DFT results

| Formula | Space group | Theory | Result |
|---|---|---|---|
| ZrV2Mo | Immm | r²SCAN | mean imaginary part of the interband dielectric function from 800 to 2500 nm 43 |
| rhombohedral Li$_6$HgSn | R-3m, no. 166 | r²SCAN | lightness (L*) 83; color coordinate a* -7; CIE b* 40; C*$_{ab}$ 41 |